Simulation summary

| compound | space group | functional | formation energy [eV atom⁻¹] |
|---|---|---|---|
| Lu3Al(TeO6)(BO3)2 | R3 | HSE | -2.8 |
| Hf2Ir5InB2 | P4/mbm | r²SCAN | -0.7 |
| CuW2N3 | P-6m2 | r²SCAN | -0.4 |
| Ag4SeO4 | I-4 | HSEsol | -0.3 |
| Nb6CdSi | F4132 | r²SCAN | -0.2 |
| Ga2Se5 | C2 | HSE | -0.5 |
| LaRh3SiB | P-6m2 | LDA | -0.8 |
| BaCeN2 | Cm | r²SCAN | -1.2 |
| LaAgTi2O6 | R32 | r2SCANh | -3.0 |
| BaLaO2 | R-3m | r²SCAN | -2.9 |
| HfTaN2 | P63/mmc | r²SCAN | -1.5 |
| GdRuZnB6 | Pbam | r²SCAN | -0.4 |
| Al2OSe2 | P-3m1 | HSE | -1.6 |
| ZnSb2 | P21/c | r2SCANh | -0.1 |
| TaRe3C2 | P-6m2 | r²SCAN | -0.1 |
| Sr4Al6WO16 | I-4 | r²SCAN | -3.2 |
| RaSnS3 | Pnma | HSE06+D3 | -1.3 |
| Mg3TiNi8Ga3Ge | Pm-3m | r²SCAN | -0.4 |
| LiMnSe2 | P-3m1 | r²SCAN | -1.0 |
| OsIr3Al4 | Im-3m | GGA-PBEsol | -0.8 |
| beta-Pd2As | - | r²SCAN | -0.4 |
| SrZn(CN2)2 | I41/acd | r2SCANh | -0.5 |
| normal spinel Mg2SnO4 | - | HSE | -2.3 |
| Ta3Se2 | I4/mmm | r2SCAN+rVV10 | -0.6 |
| CuGeO3 | Pnma | r2SCAN+U | -1.4 |
| CsPbBi | C2221 | r2SCANh | -0.4 |
| BaSnIr2O6 | R-3 | HSE | -1.5 |
| YCBr | C2/m | r2SCAN+D4 | -1.3 |
| Pb2ZrO6 | Cmmm | HSE | -1.7 |
| TlInAl2As4 | I-4 | r2SCAN+rVV10 | -0.4 |
| Bi2Nb3Te5 | P1 | r2SCAN+rVV10 | -0.3 |
| Li3In2AlTe6 | I-42d | r²SCAN | -0.8 |